Simulation summary

At the SevenNet-0 (machine-learned potential) level, CoPt8 (space group I4/mmm) (+1.5% biaxial strain in the (001) plane) shows a lowest zone-centre optic mode frequency (negative when imaginary) of 38.71 cm^-1. According to HSE06 hybrid DFT, AlGaNP (space group P-4m2, tetragonal) has a volume per atom of 15.1 Å³ per atom. In experiments on MgGeP2 (sphalerite, F-43m), the band gap is 2.0 eV. According to GLLB-SC, chalcopyrite magnesium germanium phosphide has a calculated minimum direct band gap of 2.554 eV. According to DFT (PBEsol), Sn₂Ta₃Hf₃ (space group R32, rhombohedral) has a volume per atom of 19.6 Å³ per atom. At the r²SCAN+rVV10 level, AlNi₄Lu (space group F-43m, cubic) shows a calculated energy gap of 0.00 eV. According to r2SCAN meta-GGA, InB₃P₂Sb₂ (space group P3m1, trigonal) has a lowest zone-centre optic mode frequency (negative when imaginary) of 56.60 cm^-1. At the CHGNet 0.3.0 (machine-learned potential) level, Ag6AsPS8 (space group Pm) (-2.4% uniaxial strain along [100]) shows an energy difference ΔE with respect to the unstrained lattice of 0.279 meV/atom and a uniaxial stress (+ tensile, − compressive) of -0.306 GPa. According to r2SCAN meta-GGA, SnCdLi₂S₃Se (space group Cm, monoclinic) has a lowest zone-centre optic mode frequency (negative when imaginary) of 68.73 cm^-1. According to r2SCAN meta-GGA, Sc2CuIn (space group P4/mmm) has a volume per atom of 19.7 Å³ per atom. At the PET-OMat-S+D3(BJ) (machine-learned potential) level, CsCl-type KH (space group Pm-3m) (+2.4% biaxial strain in the (001) plane) shows a lowest zone-centre optic mode frequency (negative when imaginary) of 397.2 cm^-1. According to HSE06 hybrid DFT, Sr2CuZnN (space group P4/mmm) has a lowest zone-centre optic mode frequency (negative when imaginary) of 65.69 cm^-1. At the SevenNet-0 (machine-learned potential) level, Ni₃Fe₃SbAs₂ (space group P-62m, hexagonal) (remark: not the ground state) shows a ΔEf of -0.05 eV/atom. According to r2SCAN meta-GGA, La3As2S (space group P-3m1) has a volume per atom of 28.4 Å³ per atom. In experiments on VO2 (P42/mnm), a = 4.53, c = 2.869 Å (VO2 (R), rutile, polycrystal) and the density is 4.65 g/cm³ (tetragonal, theoretical density). According to r2SCAN meta-GGA, rutile vanadium dioxide has an a-axis lattice constant of 4.540 Å, a c of 2.830 Å, a density ρ of 4.721 g/cm3, a mean NN distance of 1.910 Å and a mean V–neighbor distance (6 nearest neighbors) of 1.916 Å. According to r2SCAN meta-GGA, Pd2Al3Sn (space group Pn-3m) (remark: doubtful) has an E_mix (ref. PdAl₂ and PdSn₂, both Fm-3m) of 13.11 meV/atom. According to HSE06+BSE, In₄CaSrO₈ (space group F-43m, cubic) has an index of refraction n at a wavelength of 589 nm accounting for electron-hole attraction of 2.030.